Computed values

| formula | symmetry | method | theoretical lowest direct bandgap [eV] |
|---|---|---|---|
| Al2Sn2S5 | Pna2_1, orthorhombic | HSE06 | 2.46 |
| Sc3MoN4 | I-43m, cubic | HSE06 | 1.58 |